DFT results

compound; symmetry; system; theory; result
tetragonal Ni6PdV; P4/mmm, no. 123; -; optPBE-vdW; "DOS near E_F (about ±0.4 eV) 1.387 states/eV per atom; maximum atom-resolved spin moment 0.000 μB"
Li2MgRuO4; P2/m; neutral O vacancy (next to 3 Li, 1 Mg and 2 Ru), 32-atom cell; GGA-PBEsol; "DOS near E_F (about ±0.4 eV) 0.301 states/eV per atom; spin polarization near E_F -53.17 %; net spin magnetic moment per cell 7.981 μB; maximum atom-resolved spin moment 1.250 μB"